We ran revM11 on Mg3SSe2 (space group P3m1, no. 156) and found that its calculated direct gap E_g,dir is 8.317 eV. We ran DFT (PBEsol) on Ra2MgSeO6 (space group Fm-3m) and found that its calculated direct gap E_g,dir is 0.613 eV. We ran hybrid DFT (HSE06) on CsSnGaCl6 (space group P312, no. 149) and found that its calculated direct gap E_g,dir is 4.060 eV. We ran hybrid DFT (HSE06) on CuAgHgSnS4 (space group I-4, no. 82) (+1.5% biaxial strain in the (001) plane) and found that its calculated direct gap E_g,dir is 0.814 eV, its strain energy is 1.853 meV/atom and its mean in-plane stress (negative in compression) is 0.914 GPa. We ran r²SCAN+D3(BJ) on ZrSnS2Se2 (space group Cm, no. 8) (remark: doubtful: the gap is so narrow that the bands may be crossed or inverted) and found that its calculated direct gap E_g,dir is 0.578 eV. When CaIn2SnO6 (space group R3, no. 146) (at 12 GPa) is calculated with optB88-vdW, the calculated direct gap E_g,dir is 2.367 eV. When Cu3VS2Te2 (space group Cmm2, no. 35) is calculated with mBEEF, the calculated direct gap E_g,dir is 1.100 eV. We ran CAM-B3LYP on ordered Ge0.25Si0.75 (space group Pmma, no. 51) and found that its calculated direct gap E_g,dir is 3.869 eV.